Simulation summary

Within r2SCAN, tetragonal Ge4InLa2Pd3 (space group P-4m2) is found to have an elastic stiffness constant C11 of 151 GPa, an elastic stiffness constant C12 of 64.0 GPa, an elastic stiffness constant C13 of 87.8 GPa, an elastic stiffness constant C33 of 149 GPa, an elastic stiffness constant C44 of 45.1 GPa and an elastic stiffness constant C66 of 33.9 GPa. Within r2SCAN, rhombohedral BrKO3 (space group R3m) is found to have an elastic stiffness constant C11 of 49.4 GPa, an elastic stiffness constant C12 of 14.7 GPa, an elastic stiffness constant C13 of 15.6 GPa, an elastic stiffness constant C33 of 23.8 GPa, an elastic stiffness constant C44 of 17.9 GPa and an elastic stiffness constant C14 of 0.2 GPa. monoclinic FeSc4Zn (space group C2/c) was studied in r2SCAN (remark: elastically unstable), where its elastic stiffness constant C11 equals 104 GPa, its elastic stiffness constant C12 equals 32.6 GPa, its elastic stiffness constant C13 equals 51.8 GPa, its elastic stiffness constant C22 equals 98.7 GPa, its elastic stiffness constant C23 equals 52.4 GPa and its elastic stiffness constant C33 equals 85.6 GPa. Within r2SCAN, PdPtAuSn (space group I-4m2) is found to have an elastic stiffness constant C11 of 173 GPa, an elastic stiffness constant C12 of 159 GPa, an elastic stiffness constant C13 of 168 GPa, an elastic stiffness constant C33 of 187 GPa, an elastic stiffness constant C44 of 40.6 GPa and an elastic stiffness constant C66 of 4.8 GPa. Within r2SCAN, monoclinic Mn5S8 (space group C2/m) is found to have an elastic stiffness constant C11 of 56.8 GPa, an elastic stiffness constant C12 of 22.9 GPa, an elastic stiffness constant C13 of 10.1 GPa, an elastic stiffness constant C22 of 124 GPa, an elastic stiffness constant C23 of 39.3 GPa and an elastic stiffness constant C33 of 92.5 GPa. orthorhombic B2Fe (space group Pnma) was studied in r2SCAN, where its elastic stiffness constant C44 equals 298 GPa, its elastic stiffness constant C55 equals 224 GPa and its elastic stiffness constant C66 equals 243 GPa. monoclinic As3Cd2PSn2 (space group C2) was studied in r2SCAN+rVV10, where its elastic stiffness constant C46 equals 0.2 GPa. Within r2SCAN, Sc2AgGa3 (space group Pmm2) is found to have an elastic stiffness constant C11 of 120 GPa, an elastic stiffness constant C12 of 57.7 GPa, an elastic stiffness constant C13 of 55.4 GPa, an elastic stiffness constant C22 of 174 GPa, an elastic stiffness constant C23 of 67.9 GPa and an elastic stiffness constant C33 of 190 GPa.